Computed values

wolframite-type NiWO4 (+1.5% (010) biaxial strain) was studied in MACE-MPA-0 (machine-learned potential) (remark: not the ground state), where its E_strain equals 3.979 meV atom⁻¹ and its mean biaxial stress (tension positive) equals 3.689 GPa. Within SevenNet-l3i5 (machine-learned potential), MoW3 (Immm) is found to have a heat of formation of 0.0 eV atom⁻¹. monoclinic In3GaP3As (Pm) (P = 6 GPa) was studied in PET-MAD-S 1.6 (machine-learned potential), where its lowest optical phonon frequency at Γ (imaginary shown as negative) equals 51.40 cm-1. Within hybrid DFT (HSE06), MoNi2Al (P4/mmm) is found to have a lowest optical phonon frequency at Γ (imaginary shown as negative) of 157.3 cm-1. Within DFT (r2SCAN), rhombohedral BaNiLiGa (R3m) (remark: doubtful) is found to have a length of lattice vector c of 16.78 Å. orthorhombic BaAg2SiSe4 (I222) was studied in TM, where its harmonic average of the effective mass of holes over crystal directions equals 0.389 m0. Within DFT (r2SCAN), tetragonal FrGaO2 (I-42d) (remark: without LO-TO splitting) is found to have a highest Γ-point phonon frequency of 823 cm-1. monoclinic InGaAl4P2As4 (Cm) (+2% (100) biaxial strain) was studied in r2SCAN+D3(BJ)-ATM, where its calculated smallest direct gap equals 1.760 eV. Within MACE-MPA-0 (machine-learned potential), TlScF6 (R-3) (remark: doubtful; without LO-TO splitting) is found to have a highest Γ-point phonon frequency of 580 cm-1. LaZrBiO6 (P312) was studied in DFT (r2SCAN), where its lowest optical phonon frequency at Γ (imaginary shown as negative) equals 79.58 cm-1. orthorhombic Ca2Pd3 (Immm) was studied in WC (remark: doubtful: it includes the strain energy of another functional's geometry), where its heat of formation equals -0.7 eV atom⁻¹. Within HISS+SOC, trigonal W4S5Se3 (P3m1) (P = 1 GPa) is found to have a calculated band gap Eg of 0.7 eV.